Simulation summary

Task: estimate the SevenNet-l3i5 (machine-learned potential) result for cubic Mg₂PtPd (Fm3̄m) (-0.5% uniaxial strain along [111]).
Answer: energy relative to the unstrained structure 0.141 meV/atom and uniaxial stress (+ tensile, − compressive) -0.572 GPa

Task: estimate the DFT (LDA) result for TiSiC2 (P3m1) (+2% biaxial strain in the (0001) plane, other dimensions held).
Answer: energy relative to the unstrained structure 12.61 meV/atom and average in-plane stress (tensile positive) 9.326 GPa

Q: What does MACE-MPA-0 (machine-learned potential) give for hexagonal Hf₂Al₃C₄ (P6₃/mmc) (+5.4% shear strain between [0001] and [1-100])?
A: The energy relative to the unstrained structure is 14.42 meV/atom and the σ_shear is 7.232 GPa.

Q: What does PET-MAD-S 1.6 (machine-learned potential) give for cubic scandium nitride (-2.4% uniaxial strain along [110])?
A: The energy relative to the unstrained structure is 8.698 meV/atom and the uniaxial stress (+ tensile, − compressive) is -10.40 GPa.

Task: estimate the DFT (r2SCAN) result for rhombohedral Ti₄Co₇Ge₃Si₃ (R3m) (-3% biaxial strain in the (0001) plane, other dimensions held) (remark: doubtful).
Answer: energy relative to the unstrained structure 37.68 meV/atom

Task: estimate the DFT-PBE result for trigonal In₄Al₂P₃Sb₃ (P3m1) (+0.75% uniaxial strain along [0001]).
Answer: energy relative to the unstrained structure 0.449 meV/atom and uniaxial stress (+ tensile, − compressive) 0.656 GPa

Task: estimate the DFT-PBEsol result for monoclinic Pb₃Sn₃S₅Se (Cm) (-4.5% biaxial strain in the (001) plane, other dimensions held) (remark: doubtful: the cells may differ in a second way, such as a distortion that only some of them made, so their differences needn't come from the stated change).
Answer: energy relative to the unstrained structure 51.26 meV/atom

Task: estimate the rigid-ion Morse (force field) result for orthorhombic ordered Sn₀.₂₅Ge₀.₅Si₀.₂₅O₂ (Imm2) (+1.5% biaxial strain in the (100) plane).
Answer: energy relative to the unstrained structure 5.488 meV/atom and average in-plane stress (tensile positive) 5.461 GPa

Q: What does PET-OMat-S (machine-learned potential) give for Ge5SiN8 (Pm) (-1.2% biaxial strain in the (001) plane)?
A: The energy relative to the unstrained structure is 4.035 meV/atom and the average in-plane stress (tensile positive) is -4.406 GPa.

Q: What does DFT-PBEsol give for ScBa2BiO6 (P4/mmm) (+1.5% biaxial strain in the (001) plane)?
A: The energy relative to the unstrained structure is 5.534 meV/atom and the average in-plane stress (tensile positive) is 4.101 GPa.

Task: estimate the EAM (force field) result for orthorhombic Fe₁₄CoNi (Cmmm) (-1.5% biaxial strain in the (001) plane, other dimensions held).
Answer: energy relative to the unstrained structure 6.954 meV/atom and average in-plane stress (tensile positive) -6.601 GPa

Task: estimate the bond-order (force field) result for trigonal Cd₃Se₂Te (P3m1) (+2.4% shear strain between [1-100] and [11-20]).
Answer: energy relative to the unstrained structure 0.981 meV/atom and σ_shear 0.443 GPa

Q: What does DFT-PBE give for wurtzite gallium arsenide (P6₃mc) (+1.2% biaxial strain in the (0001) plane)?
A: The energy relative to the unstrained structure is 3.096 meV/atom and the average in-plane stress (tensile positive) is 1.703 GPa.

Q: What does EAM (force field) give for B33 ZrNi (Cmcm) (-1.6% biaxial strain in the (001) plane) (remark: doubtful: it relaxed to a cell whose proportions differ from the given one's by over 8%)?
A: The energy relative to the unstrained structure is 4.931 meV/atom and the average in-plane stress (tensile positive) is -3.263 GPa.

Q: What does PET-MAD-S 1.6 (machine-learned potential) give for orthorhombic ordered W₀.₂₅Mo₀.₇₅ (Pmma) (+3.6% uniaxial strain along [001])?
A: The energy relative to the unstrained structure is 16.98 meV/atom and the uniaxial stress (+ tensile, − compressive) is 9.500 GPa.

Task: estimate the PET-MAD-S 1.6 (machine-learned potential) result for orthorhombic Ag₂CuSn (Pmn2₁) (-3.6% biaxial strain in the (001) plane).
Answer: energy relative to the unstrained structure 12.34 meV/atom and average in-plane stress (tensile positive) -2.855 GPa

Task: estimate the MACE-MPA-0 (machine-learned potential) result for a two-dimensional structure of GeBi₂STe₃ (+3% uniaxial strain in its plane, at right angles to a shortest lattice vector).
Answer: energy relative to the unstrained structure 3.864 meV/atom and uniaxial stress (tension positive) 1.811 N/m

Task: estimate the PET-OMat-S+D3(BJ) (machine-learned potential) result for Ga3AlP2As2 (Cm) (+0.75% uniaxial strain along [001]).
Answer: energy relative to the unstrained structure 0.457 meV/atom and uniaxial stress (+ tensile, − compressive) 0.886 GPa

Q: What does SevenNet-l3i5+D3(BJ) (machine-learned potential) give for indium nitride (InN) (-1% biaxial strain in the (11-20) plane)?
A: The energy relative to the unstrained structure is 1.999 meV/atom and the average in-plane stress (tensile positive) is -2.014 GPa.

Q: What does DFT-PBE give for tetragonal AgCuIn₂Se₂S₂ (P4̄) (+1.6% biaxial strain in the (100) plane)?
A: The energy relative to the unstrained structure is 1.797 meV/atom and the average in-plane stress (tensile positive) is 0.765 GPa.

Q: What does EAM (force field) give for L12-ordered AgAu₃ (+0.5% biaxial strain in the (001) plane)?
A: The energy relative to the unstrained structure is 0.230 meV/atom and the average in-plane stress (tensile positive) is 0.431 GPa.

Task: estimate the PET-MAD-S 1.6 (machine-learned potential) result for trigonal Sc₃YIn₂Ga₃N₉ (P31m) (-3% uniaxial strain along [1-100]).
Answer: energy relative to the unstrained structure 7.490 meV/atom and uniaxial stress (+ tensile, − compressive) -7.516 GPa

Task: estimate the MACE-MPA-0 (machine-learned potential) result for rhombohedral ordered Sn₀.₅Ge₀.₅Se₀.₅Te₀.₅ (R3m) (+1.5% biaxial strain in the (0001) plane).
Answer: energy relative to the unstrained structure 1.815 meV/atom and average in-plane stress (tensile positive) 0.678 GPa

Task: estimate the PET-OMat-S (machine-learned potential) result for trigonal Fe₂Ni (P3̄m1) (-1% biaxial strain in the (0001) plane).
Answer: energy relative to the unstrained structure 2.388 meV/atom and average in-plane stress (tensile positive) -3.386 GPa